DFT results

- Cu$_3$NiTe$_4$ (No. 215), Se at the Te position (Se$_{\mathrm{Te}}$), 1 in every 16 substituted: DFT (r2SCAN) substitutional energy -0.3 eV
- Hf2GaC (R3m), Ge substituting for Ga, 1 in 7: DFT (r2SCAN) (remark: doubtful) substitutional energy -0.3 eV
- As$_3$K$_2$Mo$_3$ (No. 187), Ta at the Mo position (Ta$_{\mathrm{Mo}}$) (site 2 of 2), 1 in every 12 substituted: r2SCAN+SOC (remark: doubtful: it includes the strain energy of another functional's geometry) substitutional energy -0.1 eV
- orthorhombic perovskite AlO$_3$Sc, Hf at the Al position (Hf$_{\mathrm{Al}}$), 1 in every 8 substituted: optB88-vdW (remark: doubtful: it includes the strain energy of another functional's geometry) substitutional energy 1.7 eV